First-principles data

Within HSE06 hybrid DFT, Zn3SnSi2O9 (C2) is found to have an alloy formation enthalpy from the Amm2 parent compounds ZnSiO₃ and ZnSnO₃ of -8.710 meV/atom.